First-principles data

Within hybrid DFT (HSE06), a niobium-on-aluminum substitution (Nb_{Al}) in sapphire (Al₂O₃) (charge 0, spin 1, about C3 symmetry, nucleus: Nb with 6 O at 2.04 to 2.13 Å, part of the defect and with the most spin) (remark: transition-metal guests' couplings missed their lab check; the orbital term is left out, and may be large) is found to have an axial ⁹³Nb hyperfine coupling b (A∥ = a + 2b) of -39.2 MHz.
Within optB86b-vdW on r²SCAN geometries, Cd on C's site in MoC (P-6m2) (rich limits set by the pure elements or spontaneous vacancies, ignoring other compounds) (remark: not checked against measurements) is found to have a solution energy (Mo-rich, Cd from bulk Cd) of 8.96 eV and a solution energy (C-rich, Cd from bulk Cd) of 9.41 eV.
interstitial H near the SiO₂/Ge(001) interface (amorphous SiO₂ layer, 1.0 Å away from interface 2, bonded to 1 oxygen atom(s) when the charge is +1 and 1 when it is -1) was studied in DFT (r2SCAN) (remark: one site in one model; includes a wider rearrangement of the stack; the H stays a proton, with its electrons on the stack's own atoms; the same calculation in HSE06 missed its lab check), where its effective correlation energy U (charge 0) equals 0.18 eV.
the polar Pca2₁ phase of Hf₀.₅Zr₀.₅O₂ with 12.5 cat.% La and 6.25 cat.% W (no applied stress, one quasirandom Hf₁₃Zr₁₃La₄W₂O₆₄ supercell, single-domain homogeneous reversal, Pbcm-mediated, O crossing from one side of the cation planes to the other) was studied in DFT (LDA) (remark: the same calculation in r2SCAN+rVV10 missed its lab check; real films switch at far lower fields), where its intrinsic coercive field from the path's steepest slope (forward) equals 17.6 MV/cm and its intrinsic coercive field from the path's steepest slope (backward) equals 20.0 MV/cm.
aqueous H₂O₂/HCl oxidation of the edge SiHF-Si bond on an H-terminated Si10 cage representing Si(100) (+3 explicit H2O, [preassociated etchant] = 1 M, one-step oxidation) was studied in ωB97M-V/SMD//B3LYP-D4 (remark: this method missed its lab check), where its Gibbs energy of the reactant complex relative to the separated reactants (25 °C) equals 29.8 kJ/mol, its Gibbs energy of the transition state relative to the separated reactants (3 Si-O bonds form, Si-Si breaks, O-O breaks and 2 H transfers, 25 °C) equals 85.2 kJ/mol and its Gibbs energy of the product complex relative to the separated reactants (25 °C) equals -483.4 kJ/mol.
A magnesium-on-hafnium substitution neighboring a zirconium-on-hafnium substitution (Mg_{Hf}–Zr_{Hf}) in monoclinic HfO₂ (P2₁/c, No. 14) (charge -1, spin 1/2, about C1 symmetry, nucleus: Zr with 7 O at 1.97 to 2.32 Å, part of the defect, 4.33 Å from the atom with the most spin) was studied in hybrid DFT (HSE06) (remark: this charge is never the stable one), where its quadrupole coupling eQVzz/h of ⁹¹Zr equals -24.5 MHz, its field-gradient asymmetry η equals 0.65 and its net spin on the atom (in its Voronoi cell) equals 0.000 electrons.
Within HSE06 on r²SCAN geometries, an O atom (bonded to 4 Zn; 2.86 Å from the defect) at an O vacancy (charge +2; the missing O was bonded to 1 Ga and 2 Zn; nearest metals Zn at 2.0 Å, Ga at 2.0 Å, Zn at 2.2 Å, Ga at 3.2 Å and Zn at 3.2 Å) in Ga-Zn-O in the amorphous phase (Ga:Zn at. ratio 1:2) (remark: such values missed their lab check; a learned potential made the glass; includes a lasting rearrangement of the glass) is found to have a quadrupole coupling C_Q of ¹⁷O of 1.08 MHz.
Within binary-encounter-Bethe (BEB) theory on Hartree-Fock orbitals with an ωB97M-V threshold, gaseous Co(CO)2(NO)(NH3) (name: amminedicarbonyl(nitrosyl)cobalt) (remark: not checked against measurements; its ionization threshold is unsure; Hartree-Fock's electronic state differs from DFT's, so it's rougher; spin-contaminated) is found to have an electron-impact ionization rate coefficient (Maxwellian electrons, kT = 2 eV) of 7.2e-16 m³/s, an electron-impact ionization rate coefficient (Maxwellian electrons, kT = 3 eV) of 3.5e-15 m³/s, an electron-impact ionization rate coefficient (Maxwellian electrons, kT = 5 eV) of 1.7e-14 m³/s and an electron-impact ionization rate coefficient (Maxwellian electrons, kT = 10 eV) of 8e-14 m³/s.
A tungsten-on-gallium substitution (W_{Ga}) in beta-Ga₂O₃ (C2/m, No. 12) (Ga(oct) site, q = +2, 1 unpaired electron) was studied in DFT (r2SCAN), where its on-site force constant of W (softest direction) equals 28.8 eV/Å², its on-site force constant of W (intermediate direction) equals 34.8 eV/Å² and its on-site force constant of W (stiffest direction) equals 42.5 eV/Å².
A rhenium-on-aluminum substitution (Re_{Al}) in AlN (M_tot = 0 μ_B at q = 0, M_tot = 1 μ_B at q = -1, metastable state at q = -1) was studied in DFT (r2SCAN) (remark: such values missed their lab check), where its emission width at 0 K (hole capture at charge -1) equals 0.52 eV.
Within LAK on r²SCAN geometries, a Ga atom (bonded to 4 O at 1.82 to 1.89 Å) (the 2nd highest in coupling of 5 such) in In-Ga-O in the amorphous phase (In:Ga at. ratio 1:5) (quenched structure 6, no defects) (remark: such values missed their lab check; a learned potential made the glass) is found to have a quadrupole coupling C_Q of ⁷¹Ga of 10.7 MHz.
Within HSE06 ΔSCF on r²SCAN+rVV10 geometries, a C atom (bonded to 3 H and Al; one of 2 alike) of intact adsorbed AlMe2(OiPr) on clean (0001) surface of α-quartz SiO₂, reconstructed into siloxane bridges (areal coverage of 0.70 per square nanometer) (remark: its lab check passed, but had no case like this) is found to have a core-level C 1s binding energy (from the vacuum level of the adsorbate-free surface, calibrated to one measured line) of 289.06 eV.